Computed values

Q: What does r2SCAN give for a Ga atom (neighbours O at 1.87, 1.88 and 1.90 Å; H at 1.55 Å; nearest metal Zn at 2.83 Å; 1.55 Å from the defect) at an O vacancy holding two H (charge 0; as two H on metals; the missing O was bonded to 3 Ga; nearest metals Ga at 2.1 Å, Ga at 2.3 Å, Ga at 2.9 Å, Zn at 3.0 Å and Ga at 3.2 Å) in amorphous oxide with a metal composition of In:Ga:Zn = 1:4:1 (remark: not checked against measurements; a learned potential made the glass; includes a lasting rearrangement of the glass; with the core hole its sign may differ)?
A: The Ga 1s binding energy shift without final-state effects, relative to the Ga average in the defect-free film is 0.00 eV and the change in the atom's initial-state Ga 1s binding energy on introducing the defect is -0.14 eV.

Task: estimate the r2SCAN result for a Ga atom (neighbours O at 1.81, 1.83, 1.90 and 1.93 Å; nearest metal Ga at 2.74 Å; 2.48 Å from the defect) at interstitial H (charge +1; as a hydroxyl; nearest metals Ga at 2.5 Å, Ga at 2.5 Å, Ga at 2.8 Å, Zn at 3.1 Å and Zn at 3.3 Å) in amorphous Ga-Zn mixed oxide with a molar Ga-to-Zn ratio of 5:1 (remark: not checked against measurements; a learned potential made the glass; without the cell's charged background, about 0.2 eV higher per unit of positive charge; with the core hole its sign may differ).
Answer: Ga 1s binding energy shift without final-state effects, relative to the Ga average in the defect-free film 0.54 eV and change in the atom's initial-state Ga 1s binding energy on introducing the defect 0.67 eV